Simulation summary

We ran DFT (r2SCAN) on tetragonal Mg$_{2}$ScZn in I4/mmm, tetragonal and found that its E$_{form}$ is -0.2 eV per atom.
We ran r2SCAN+rVV10 on the (100) surface of rock-salt PbTe in Fm-3m and found that its IP is 4.7 eV. Experimentally, PbTe (Fm-3m) has an ionisation energy of 5 eV (photoemission threshold).
When orthorhombic AgAlNa$_{2}$P$_{2}$ in Cmce, orthorhombic is calculated with r2SCAN+rVV10, the magnetic moment per atom is 0.0 μ_B/atom.
When Ce4Te3 in I-43d is calculated with r2SCAN+rVV10, the magnetic moment per atom is 0.0 μ_B/atom.
When hexagonal O$_{13}$Sr$_{5}$V$_{3}$ in P6$_{3}$/m, hexagonal is calculated with r2SCAN+rVV10, the shear modulus is 33 GPa and the E is 87 GPa.
When a (0001)-oriented surface of trigonal CCa$_{2}$F$_{2}$N$_{2}$ in P$\bar{3}$m1, trigonal is calculated with DFT (r2SCAN), the γ$_{surf}$ is 0.4 J/m^2.
We ran r2SCAN+rVV10, with faces that a learned potential relaxed and DFT didn't on monoclinic AsTe$_{2}$Y$_{3}$ in C2/m, monoclinic (face: (0 0 1)) and found that its formation energy of a 5 nm nanoparticle from MLIP-relaxed slabs (no DFT relaxation) is -1.527 eV per atom.
We ran DFT (r2SCAN) on orthorhombic GaNbSi in Cmcm, orthorhombic and found that its bulk modulus K is 159 GPa.
When a (11$\bar{2}$0)-oriented surface of rhombohedral Bi$_{6}$O$_{12}$U in R$\bar{3}$, rhombohedral is calculated with the study of adsorption in HSE06 (starting from r2SCAN's structures), the hydrogen adsorption energy calculated with the HSE06 hybrid functional is -0.73 eV.
When triclinic MgNa$_{6}$O$_{24}$P$_{4}$Si$_{2}$Ti$_{3}$ in P1, triclinic is calculated with DFT (r2SCAN), the density ρ is 3.00 g/cm³, the energy relative to the most stable decomposition products is 31 meV per atom and the cohesion energy is 5.58 eV per atom.
When triclinic O$_{14}$Pb$_{5}$Zr$_{5}$ in P1, triclinic is calculated with r2SCAN+U+rVV10, the density ρ is 7.84 g/cm³ and the energy relative to the most stable decomposition products is 149 meV per atom.
When rhombohedral AgCs in R$\bar{3}$m, rhombohedral is calculated with DFT (r2SCAN), the density ρ is 3.76 g/cm³, the energy relative to the most stable decomposition products is 31 meV per atom, the cohesion energy is 1.75 eV per atom and the N(E$_{F}$) is 0.27 per eV per atom.